Formula; Symmetry; Case; Method; Remark; Result
HfZrO4; Pc; at 1.5 GPa; HSEsol; -; computed E_g 5.3 eV
Fe5Co3Ni2; Cmmm; -; SevenNet-l3i5 (machine-learned potential); without LO-TO splitting; highest Γ-point phonon frequency 269 cm^-1
Sn8AuCo; C222; -; PBE; -; V/N 25 Å3/atom
ordered In0.75Al0.25N; Pm; under biaxial strain of -0.75% in the (100) plane; PBE0@PBE; -; computed E_g 2.0 eV